DFT results

Formula; Space group; System; Theory; Work function [eV]
Au₃Sn₂Sb₂(1 1 0); C2/m, monoclinic; 4.0 Å thick; vdW-DF3-opt1; 4.41